Formula  Symmetry  System  Theory  Remark  Result
amorphous In-Ga oxide (In:Ga = 1:2)  -  O atom (bonded to 1 In and 2 Ga; 3.13 Å from the defect) at interstitial H (charge -1; as a hydroxyl; nearest metals Ga at 2.5 Å, Ga at 2.6 Å, In at 2.6 Å, Ga at 2.8 Å and In at 2.8 Å)  HSE06 on r2SCAN geometries  such values missed their lab check; a learned potential made the glass; metals trap two of the electrons, and in HSE06 such forms are almost never as stable as charge +1; includes a lasting rearrangement of the glass  NQCC C_Q for ¹⁷O 4.78 MHz
HCHO adsorbed on Ir(111) precovered with 7.8 Cl per nm²  -  1.03 nm² cell  r2SCAN+rVV10//rev-vdW-DF2  the same calculation in rev-vdW-DF2 missed its lab check on clean surfaces; the layer rearranges into a higher form than its reference, and a lower one may exist; an adsorbed state may be short-lived; the search may have missed a lower arrangement of the layer  surface binding energy of the adsorbate, E_b (negative if bound) -0.55 eV; adsorption energy penalty vs. the clean surface (positive = weaker binding) 0.79 eV
bare (010) β-Ga2O3  -  surface Ga atom (bonded to 3 O, and to Cl of the adsorbate; 0.1 Å above the adsorbate-free surface's top heavy atom; one of 2 alike) beside the adsorbed product of the step TiCl4 → TiCl3* + Cl*, θ = 0.73 nm⁻²  PBEsol ΔSCF on r2SCAN+rVV10 geometries  its lab check passed, but had no case like this; the surface is metastable, as it has a lower form; its calibration, in a metal, may not carry over; the product may have lower forms  E_B(Ga 2p3/2) (adsorbate-free surface E_vac = 0, calibrated to one experimental line) 1122.98 eV
tetragonal SrTiO3  I4/mcm  Hg on Ti's site, charge -1, spin 1/2, about C1 symmetry, nucleus: Hg with 6 O at 2.09 to 2.26 Å, part of the defect and with the most spin  r2SCAN on HSE06 geometries  this charge is never the stable one; some of the distortion may be the host's own  net spin within the atom's Voronoi cell 0.256 electrons
gaseous Ga(NCO)3  -  name: tris(isocyanato)gallium  G0W0@ωB97X-D3(BJ)//ωB97X-D3(BJ)  not checked against measurements  ionization energy of occupied level 2, counted from the highest, degenerate levels grouped 12.0 eV; ionization energy of occupied level 3, counted from the highest, degenerate levels grouped 12.4 eV; ionization energy of occupied level 4, counted from the highest, degenerate levels grouped 16.2 eV; ionization energy of occupied level 5, counted from the highest, degenerate levels grouped 16.4 eV; ionization energy of occupied level 6, counted from the highest, degenerate levels grouped 17.0 eV; ionization energy of occupied level 7, counted from the highest, degenerate levels grouped 17.7 eV
H elimination from adsorbed cyclo[CH2CH2CH2CH2CHCH] to cyclo[CH2CH2CH2CHCHCH]* and H* on the tetragonal MoSi2(110) surface terminated by both Mo and Si  -  -  RPBE//rev-vdW-DF2  not checked against measurements  reaction energy with each species adsorbed separately 0.59 eV
elementary step CHNH* → CNH* + H* on the Al/Cu-terminated η2-CuAl(001) surface, with cell axes ordered b < c < a  -  -  optB88-vdW//rev-vdW-DF2  not checked against measurements  reaction energy with each species adsorbed separately 1.12 eV
otherwise H-saturated Si(110) surface  -  band of the symmetric Ge-H stretch of GeH3 bonded to Ge (one mode per cell) at the reacting site after the step Ge2H6(g) → Ge2H5* + H* (at two bonded surface atoms (bare Si and bare Si)), simulation cell of 1.3 nm²  PBEsol  the product may have lower forms  harmonic frequency 2069 cm⁻¹